monoclinic HgZn15Ga2Al2S16Cl12 in P2, #3 was studied in HSE06, where its theoretical band gap including spin-orbit coupling equals 2.55 eV.

Within r²SCAN, monoclinic RhP2O6 in C2/c, #15 is found to have a bulk modulus K of 45 GPa.

Within GGA-PBEsol, tetragonal Li2CuSbSe4 in I-42m, #121 is found to have an atomic volume of 23.4 A^3/atom.

rhombohedral K27NaLi4Si32 in R3, #146 was studied in r²SCAN, where its E_form equals -0.16 eV/atom.

Within r²SCAN, a (001) slab of triclinic ordered Hf0.5Ti0.5O2 in P-1, #2 is found to have a r2SCAN E_ads(H2, molecular) of -0.07 eV.

Within r²SCAN, the (11-24) surface of ZrBeSi in P63/mmc is found to have an E_vac − E_F of 4.19 eV.

triclinic Pa2SnO6 in P-1, #2 was studied in r2SCAN+rVV10, where its atomic volume equals 14.3 A^3/atom.

rhombohedral Pb2CdW6S14Cl14 in R-3, #148 was studied in HSE06+D3, where its atomic volume equals 22.5 A^3/atom.